Calculated properties

Formula  Symmetry  Method  Calculated band-gap energy [eV]
HfRh5  Cmmm  HSE12s  0.00